cubic boron arsenide (F-43m), point defect Cl_As | DD-RSH-CAM | full width at half maximum of the emission band at 300 K for electron capture at charge +1 0.18 eV
magnesium oxide (MgO), point defect Co_i | HSE06 (remark: a lower state may be missing; this method missed its lab check on levels) | full width at half maximum of the emission band at 300 K for electron capture at charge +2 0.86 eV
β-Ga2O3 (C2/m), Bi on Ga's site, on the 4i site with 6 O neighbours at a mean 2.00 Å | HSE06 (remark: a charge may not be stable) | full width at half maximum of the emission band at 300 K for electron capture at charge +1 0.68 eV
monoclinic ordered Sc0.125Al0.875N (Cm), point defect Co_i, ordered alloy | HSE06 (remark: a lower state may be missing; this method missed its lab check on levels) | full width at half maximum of the emission band at 300 K for electron capture at charge +2 0.64 eV
GaAl7N8 (Cm), La on Al's site, an ordered alloy, on the 2a site with 4 N neighbours at a mean 1.90 Å | DD-RSH-CAM | full width at half maximum of the emission band at 300 K for electron capture at charge +1 0.59 eV
bromellite (beryllium oxide), point defect Mo_i | DD-RSH-CAM (remark: a lower state may be missing; this method missed its lab check on levels) | PL FWHM (300 K, hole capture, initial charge +1) 0.96 eV
silicon (Si), point defect Ta_i | HSE06 (remark: a lower state may be missing; a charge may not be stable; this method missed its lab check on levels) | full width at half maximum of the emission band at 300 K for electron capture at charge +1 0.20 eV
rhombohedral indium gallium zinc oxide (ZnInGaO4) (R3m), point defect Rh_In | HSE06 | full width at half maximum of the emission band at 300 K for electron capture at charge +1 0.56 eV
α-quartz germanium dioxide, point defect Sn_Ge | HSE06 | full width at half maximum of the emission band at 300 K for electron capture at charge +1 0.77 eV
wurtzite cadmium selenide (P63mc), point defect Cu_Cd | HSE06 (remark: this method missed its lab check on levels) | full width at half maximum of the emission band at 300 K for electron capture at charge 0 0.24 eV
zinc-blende cadmium sulfide, point defect Ti_Cd | HSE06 (remark: this method missed its lab check on levels) | full width at half maximum of the emission band at 300 K for electron capture at charge +2 0.43 eV
cubic strontium titanate (Pm-3m), point defect Cu_Sr | HSE06 (remark: this method missed its lab check on levels) | full width at half maximum of the emission band at 300 K for electron capture at charge +1 0.76 eV
rutile SnO2 (P42/mnm), Er on Sn's site | HSE06 (remark: a lower state may be missing; not checked against measurements) | full width at half maximum of the emission band at 300 K for electron capture at charge 0 0.66 eV
α-Al2O3 (R-3c), Y on Al's site | HSE06 | full width at half maximum of the emission band at 300 K for electron capture at charge +1 0.89 eV
cubic scandium oxide (Ia-3), point defect Cl_i | DD-RSH-CAM (remark: a lower state may be missing; a charge may not be stable; this method missed its lab check on levels) | full width at half maximum of the emission band at 300 K for electron capture at charge 0 0.84 eV
h-boron nitride, point defect Mg_i | HSE06 (remark: a lower state may be missing; the carriers may be the host's own; this method missed its lab check on levels) | PL FWHM (300 K, hole capture, initial charge +1) 0.84 eV
tetragonal ordered Ge0.25Si0.75 (P-4m2), point defect Cu_Ge, ordered alloy | HSE06 (remark: this method missed its lab check on levels) | full width at half maximum of the emission band at 300 K for electron capture at charge 0 0.21 eV
orthorhombic ordered Hf0.5Zr0.5O2 (Cmmm), point defect Ti_i | HSE06 (remark: a lower state may be missing; this method missed its lab check on levels) | PL FWHM (300 K, hole capture, initial charge +3) 0.71 eV
3C-SiC (F-43m), Pd on Si's site | DD-RSH-CAM | full width at half maximum of the emission band at 300 K for electron capture at charge +1 0.39 eV
ZrSiO4 (I41/amd), Al on Si's site | DD-RSH-CAM (remark: a lower state may be missing; this method missed its lab check on levels) | full width at half maximum of the emission band at 300 K for electron capture at charge 0 0.80 eV
CuAu-ordered Ga0.5Al0.5As, point defect Ru_Ga, ordered alloy | HSE06 | full width at half maximum of the emission band at 300 K for electron capture at charge +1 0.24 eV
HfO2 (Pca21), interstitial W | HSE06 (remark: a lower state may be missing; a charge may not be stable; this method missed its lab check on levels) | full width at half maximum of the emission band at 300 K for electron capture at charge +4 0.69 eV
anatase TiO2 (I41/amd), interstitial Co | DD-RSH-CAM (remark: a lower state may be missing; this method missed its lab check on levels) | PL FWHM (300 K, hole capture, initial charge +2) 0.79 eV
orthorhombic disilicon dinitride oxide (Si2ON2) (Cmc21), point defect Nb_Si | DD-RSH-CAM (remark: this method missed its lab check on levels) | full width at half maximum of the emission band at 300 K for electron capture at charge +1 0.80 eV